Simulation summary

monoclinic InNb2O8Sc (P2, #3), applied [001]–[010] shear of +3% | PBEsol (remark: doubtful) | directional harmonic mean hole mass ⟨1/mh*⟩⁻¹: 2.598 m₀
monoclinic HfN8Si4Ti (Pm, #6) | PBEsol | directional harmonic mean hole mass ⟨1/mh*⟩⁻¹: 1.285 m₀
monoclinic O8Si3Ti (C2/m, #12), at the lattice parameters of GeSi3O8 | LDA | directional harmonic mean hole mass ⟨1/mh*⟩⁻¹: 1.406 m₀
orthorhombic CdCu2F8Zn (Cccm, #66) | PBE+U (remark: doubtful) | directional harmonic mean hole mass ⟨1/mh*⟩⁻¹: 1.687 m₀
trigonal MoS3SeW (P3m1, #156), -1.2% (0001) biaxial strain | PBE+D3(BJ) | directional harmonic mean hole mass ⟨1/mh*⟩⁻¹: 0.802 m₀ | E(ε) − E(0): 4.828 meV/atom | ⟨σ∥⟩ (tension positive): -3.465 GPa
triclinic GeN4OSeSi3 (P1, #1), -1.5% (100) biaxial strain | PBE (remark: doubtful) | directional harmonic mean hole mass ⟨1/mh*⟩⁻¹: 1.874 m₀
orthorhombic AsFSn2 (Pmn21, #31), at 0.5 GPa | rev-vdW-DF2 (remark: doubtful: the gap is so narrow that the bands may be inverted) | directional harmonic mean hole mass ⟨1/mh*⟩⁻¹: 0.389 m₀
CdZnSSe (P3m1), +1.5% biaxial strain in the (0001) plane, other dimensions held | r2SCAN | directional harmonic mean hole mass ⟨1/mh*⟩⁻¹: 0.389 m₀ | E(ε) − E(0): 3.976 meV/atom | ⟨σ∥⟩ (tension positive): 1.915 GPa
trigonal Al3GaN4 (P3m1, #156), +3% (0001) biaxial strain | PBEsol | directional harmonic mean hole mass ⟨1/mh*⟩⁻¹: 0.619 m₀ | E(ε) − E(0): 24.90 meV/atom | ⟨σ∥⟩ (tension positive): 11.95 GPa
trigonal Bi4GeTe7 (P-3m1, #164) | AM05 | directional harmonic mean hole mass ⟨1/mh*⟩⁻¹: 0.086 m₀
hexagonal CO4Si (P-6m2, #187) | r2SCAN+D3(BJ) (remark: doubtful) | directional harmonic mean hole mass ⟨1/mh*⟩⁻¹: 1.898 m₀
orthorhombic Ba2O6SnTi (Pmm2, #25), +0.8% [001] uniaxial strain | r2SCAN (remark: doubtful) | directional harmonic mean hole mass ⟨1/mh*⟩⁻¹: 1.169 m₀
MgCdZn2Te4 (P-4m2) | PBE+D3(BJ) | directional harmonic mean hole mass ⟨1/mh*⟩⁻¹: 0.235 m₀
As3BiSe3Te3, free-standing 2D crystal | PBEsol | directional harmonic mean hole mass ⟨1/mh*⟩⁻¹: 0.393 m₀
ScGa2AlO6 (R3), +1.2% uniaxial strain along [0001] | GLLB-SC (remark: doubtful) | directional harmonic mean hole mass ⟨1/mh*⟩⁻¹: 2.599 m₀
tetragonal Al3AsP2 (I-4m2, #119) | MS2 | directional harmonic mean hole mass ⟨1/mh*⟩⁻¹: 0.354 m₀